Simulation summary

When HfTi2N2O(110) surface [I4mm, No. 107] (slab thickness = 4.3 Å) is calculated with PBEsol, the surface energy per unit area is 1.35 J/m^2.
When C2Si(11-20) surface [P3m1, No. 156] (slab thickness = 7.3 Å) is calculated with PBEsol, the surface energy per unit area is 2.32 J/m^2.
We ran MACE-MPA-0 (machine-learned potential) on FePtPd2Ni2(100) surface [C2, No. 5] (slab thickness = 8.7 Å) and found that its surface energy per unit area is 1.54 J/m^2.
We ran PBEsol+D3(BJ) on the (11-20) surface of CdZnO2 [P3m1] (10.1 Å film) (remark: doubtful: it includes the strain energy of another functional's geometry) and found that its surface energy per unit area is 1.00 J/m^2.